Calculated properties

Co2RuTa (P4/mmm, No. 123), +2.4% strain along [100], no Poisson relaxation | r2SCAN meta-GGA (remark: without LO-TO splitting) | top optical phonon: 229 cm-1
Sc5OsPd4 (P4/mmm) | SevenNet-l3i5 (machine-learned potential) (remark: without LO-TO splitting) | top optical phonon: 262 cm-1
Al8AgNiPt2 (P2/m, No. 10) | EAM (force field) (remark: without LO-TO splitting) | top optical phonon: 307 cm-1
Ti2Hf2Si3 (C2/m, No. 12) | MACE-MPA-0 (machine-learned potential) (remark: without LO-TO splitting) | top optical phonon: 297 cm-1